Th2RuC2 (space group I4/mmm); r²SCAN; mass density 10.70 g cm⁻³; formation energy with respect to competing phases 101 meV/atom; cohesive energy 7.03 eV per atom; D(E_F) 0.41 per eV per atom